DFT results

Al6N5As [R3]
functional: r2SCAN meta-GGA
calculated maximum gap around the Fermi energy: 2.692 eV
calculated E_LUMO − E_HOMO: 2.692 eV